DFT results

When AlInSc2O6 [Cm] is calculated with DFT-PBEsol, the mean electron mass is 0.49 m_e.
We ran DFT-PBEsol on GeWO5 [Cm] and found that its mean electron mass is 1.40 m_e.
We ran r2SCAN+D3(BJ) on a sheet of γ-GaSe [R3m] (2-layer-thick film) and found that its mean electron mass is 0.15 m_e.
We ran PBEsol+D3(BJ) on In3Al2P4As [R3m] and found that its mean electron mass is 0.35 m_e.
When ordered PbS0.2Se0.4Te0.4 [R3m] is calculated with DFT-PBEsol, the mean electron mass is 0.12 m_e.
We ran LAK on AlInGaAs3 [P1] and found that its mean electron mass is 0.09 m_e.
When In4AlGaP6 [P1] is calculated with DFT-PBEsol, the mean electron mass is 0.09 m_e.
We ran TPSS on ordered Hf3Sn0.5Si0.5O8 [C2/m] and found that its mean electron mass is 0.53 m_e.
We ran PBE+D3(BJ) on a sheet of alpha-HgI2 [P4_2/nmc] (2-layer-thick film) and found that its mean electron mass is 0.29 m_e.
We ran rev-vdW-DF2 on ordered GeSb2Se1.5Te2.5 [Cm] (remark: doubtful) and found that its mean electron mass is 0.14 m_e.
When Y2Sc2Ga3N7 [Imm2] is calculated with DFT-PBEsol (remark: doubtful), the mean electron mass is 0.61 m_e.
When ScSiGeNbO8 [I-4m2] is calculated with DFT (LDA), the mean electron mass is 2.09 m_e.